{"formula": "Zn3N2", "sg": "Ia-3", "xc": "HSE", "electron complexity factor (HSE06)": 0.9, "effective mass m* of electrons along the axis of smallest mass from the HSE06 hybrid functional [m₀]": 0.10, "largest principal electron effective mass (HSE06) [m₀]": 0.10, "min[E_CB2(k) − E_CB1(k)] for k near the CBM (HSE06) [eV]": 2.26, "assured Fermi surface complexity factor for electrons from HSE06": 0.9, "assured electron density-of-states effective mass (HSE06) [m₀]": 0.09}
{"formula": "Zn2GeS4", "sg": "I-42m, no. 121", "xc": "HSE", "electron complexity factor (HSE06)": 0.9, "effective mass m* of electrons along the axis of smallest mass from the HSE06 hybrid functional [m₀]": 0.30, "largest principal electron effective mass (HSE06) [m₀]": 0.40, "min[E_CB2(k) − E_CB1(k)] for k near the CBM (HSE06) [eV]": 0.72, "assured Fermi surface complexity factor for electrons from HSE06": 0.9, "assured electron density-of-states effective mass (HSE06) [m₀]": 0.31}
{"formula": "Ga2Sn2S5", "sg": "Pna21", "xc": "HSE", "electron complexity factor (HSE06)": 2.9, "effective mass m* of electrons along the axis of smallest mass from the HSE06 hybrid functional [m₀]": 0.33, "largest principal electron effective mass (HSE06) [m₀]": 2.81, "min[E_CB2(k) − E_CB1(k)] for k near the CBM (HSE06) [eV]": 0.02, "assured Fermi surface complexity factor for electrons from HSE06": 2.9, "assured electron density-of-states effective mass (HSE06) [m₀]": 1.08}
{"formula": "Ag2CdGeTe4", "sg": "I-4, no. 82", "xc": "HSE", "electron complexity factor (HSE06)": 0.8, "effective mass m* of electrons along the axis of smallest mass from the HSE06 hybrid functional [m₀]": 0.09, "largest principal electron effective mass (HSE06) [m₀]": 0.09, "min[E_CB2(k) − E_CB1(k)] for k near the CBM (HSE06) [eV]": 1.48, "assured Fermi surface complexity factor for electrons from HSE06": 0.8, "assured electron density-of-states effective mass (HSE06) [m₀]": 0.08}
{"formula": "Al6Ge5", "sg": "R-3c", "xc": "HSE", "electron complexity factor (HSE06)": 12.5, "effective mass m* of electrons along the axis of smallest mass from the HSE06 hybrid functional [m₀]": 0.24, "largest principal electron effective mass (HSE06) [m₀]": 0.29, "min[E_CB2(k) − E_CB1(k)] for k near the CBM (HSE06) [eV]": 0.17, "assured Fermi surface complexity factor for electrons from HSE06": 12.5, "assured electron density-of-states effective mass (HSE06) [m₀]": 1.35}
{"formula": "MgMo2O4", "sg": "Fd-3m", "xc": "HSE", "remark": "without spin-orbit coupling", "electron complexity factor (HSE06)": 1.1, "effective mass m* of electrons along the axis of smallest mass from the HSE06 hybrid functional [m₀]": 3.77, "largest principal electron effective mass (HSE06) [m₀]": 3.77, "min[E_CB2(k) − E_CB1(k)] for k near the CBM (HSE06) [eV]": 0.19, "assured Fermi surface complexity factor for electrons from HSE06": 1.1, "assured electron density-of-states effective mass (HSE06) [m₀]": 3.62}
{"formula": "LiSbF6", "sg": "R-3, no. 148", "xc": "HSE", "electron complexity factor (HSE06)": 1, "effective mass m* of electrons along the axis of smallest mass from the HSE06 hybrid functional [m₀]": 0.98, "largest principal electron effective mass (HSE06) [m₀]": 1.07, "assured Fermi surface complexity factor for electrons from HSE06": 1, "assured electron density-of-states effective mass (HSE06) [m₀]": 1.01}
{"formula": "AgZn2InS4", "sg": "I-42m", "xc": "HSE", "electron complexity factor (HSE06)": 0.9, "effective mass m* of electrons along the axis of smallest mass from the HSE06 hybrid functional [m₀]": 0.20, "largest principal electron effective mass (HSE06) [m₀]": 0.20, "min[E_CB2(k) − E_CB1(k)] for k near the CBM (HSE06) [eV]": 1.96, "assured Fermi surface complexity factor for electrons from HSE06": 0.9, "assured electron density-of-states effective mass (HSE06) [m₀]": 0.19}
{"formula": "Ba3Ge2Sb4", "sg": "P21/c, no. 14", "xc": "HSE", "electron complexity factor (HSE06)": 2.3, "effective mass m* of electrons along the axis of smallest mass from the HSE06 hybrid functional [m₀]": 0.45, "largest principal electron effective mass (HSE06) [m₀]": 1.06, "min[E_CB2(k) − E_CB1(k)] for k near the CBM (HSE06) [eV]": 0.00, "assured Fermi surface complexity factor for electrons from HSE06": 1.8, "assured electron density-of-states effective mass (HSE06) [m₀]": 0.94}
{"formula": "Cd2SnSiAs4", "sg": "I-4", "xc": "HSE", "electron complexity factor (HSE06)": 0.9, "effective mass m* of electrons along the axis of smallest mass from the HSE06 hybrid functional [m₀]": 0.07, "largest principal electron effective mass (HSE06) [m₀]": 0.07, "min[E_CB2(k) − E_CB1(k)] for k near the CBM (HSE06) [eV]": 0.97, "assured Fermi surface complexity factor for electrons from HSE06": 0.9, "assured electron density-of-states effective mass (HSE06) [m₀]": 0.06}
{"formula": "C4N6", "sg": "Cmce, no. 64", "xc": "HSE", "electron complexity factor (HSE06)": 0.8, "effective mass m* of electrons along the axis of smallest mass from the HSE06 hybrid functional [m₀]": 3.35, "largest principal electron effective mass (HSE06) [m₀]": 3.95, "min[E_CB2(k) − E_CB1(k)] for k near the CBM (HSE06) [eV]": 0.07, "assured Fermi surface complexity factor for electrons from HSE06": 0.8, "assured electron density-of-states effective mass (HSE06) [m₀]": 3.17}
{"formula": "Al2Si2O7", "sg": "C2/c", "xc": "HSE", "electron complexity factor (HSE06)": 1, "effective mass m* of electrons along the axis of smallest mass from the HSE06 hybrid functional [m₀]": 0.44, "largest principal electron effective mass (HSE06) [m₀]": 0.44, "min[E_CB2(k) − E_CB1(k)] for k near the CBM (HSE06) [eV]": 2.14, "assured Fermi surface complexity factor for electrons from HSE06": 1, "assured electron density-of-states effective mass (HSE06) [m₀]": 0.43}